Computed values

compound & space group & case & theory & result \\
\hline
Sr2CaIn2As4 & C2/m & - & GGA-PBEsol & ω$_{max}$(Γ) of the simulation cell 228.1 cm⁻¹ \\
Li$_2$Mg$_2$TlGaO$_6$ & C2, #5 & (001) biaxial strain, ε = +0.75% & MACE-MPA-0 (machine-learned potential) & volume 10.4 Å³ per atom \\
Li$_2$AlBS$_4$ & I$\bar{4}$, #82 & - & WC & direction-averaged hole mass m$_h$ (harmonic mean) 0.573 mₑ \\
BeCdHg$_2$Te$_4$ & I$\bar{4}$, #82 & - & HSE & density 6.815 g/cm³; average nearest-neighbour interatomic distance 2.603 Å; a 6.319 Å; cell parameter along the c axis 12.61 Å; mean interatomic distance between cadmium and its 4 nearest neighbouring atoms 2.824 Å; mean interatomic distance between mercury and its 4 nearest neighbouring atoms 2.842 Å \\